OFR2 predicts that a free-standing 2D crystal of Lu2CAt2 (P-3m1) (1 ML) (remark: doubtful: it includes the strain energy of another functional's geometry) has a ΔHf of -1.0 eV atom⁻¹.

DFT (PBEsol) gives Mo12AlTi (P2/m) a ΔHf of -0.1 eV atom⁻¹.

HSE06 hybrid DFT gives B8P2As2BiSb3 (Pm) a ΔHf of 0.2 eV atom⁻¹.

r2SCAN meta-GGA gives Al3GaAs2P2 (Pm) a ΔHf of -0.6 eV atom⁻¹.